Calculated properties

Calculations on a surface Ni atom (bonded to 5 Si, and to In of the adsorbate; 0.1 Å below the adsorbate-free surface's top heavy atom) beside intact adsorbed InMe3 on bare NiSi(010), in the setting Pnma, whose b is the shortest axis (coverage 0.89 per nm²) with RPBE ΔSCF on r2SCAN+rVV10 geometries (remark: its lab check passed, but had no case like this; the thin slab distorts; the surface is metastable, as it has a lower form; partly dissociated, with a bond stretched by over 18%; at best metastable, as a reacted form is lower) yield a Ni 2p3/2 CLS relative to the substrate component of -0.55 eV.